Calculations on copper diffusion along the Σ5 (310)[001] symmetric tilt grain boundary in fcc gold with RPBE (remark: the same calculation in r2SCAN missed its lab check) yield a segregation energy from its most stable site in bulk Au (negative if bound) of -0.18 eV.